[DFT-r2SCAN] Zr2IrNi3Si4 [P-4m2]: unit-cell edge length a = 3.845 Å, c-axis lattice parameter = 9.441 Å, crystal density = 7.888 g/cm3, mean nearest-neighbor separation = 2.386 Å, min. Zr–1NN distance = 2.931 Å, longest Zr bond length in the first coordination shell = 3.427 Å